Simulation summary

formula  symmetry  functional  result
SrPdAgAs2  P4/nmm  DFT (r2SCAN)  DOS at the Fermi level 0.28 per eV per atom
orthorhombic CuMg$_{14}$AlO$_{16}$  Pmmm  DFT (r2SCAN)  ratio of bulk to shear moduli (K/G) 1.37; longitudinal speed of sound 9.29 km s⁻¹; transverse sound velocity 5.65 km s⁻¹; v$_{m}$ 6.24 km s⁻¹; Debye temperature T$_{D}$ 884 K; glass limit of κ$_{lat}$ 2.6 W m⁻¹ K⁻¹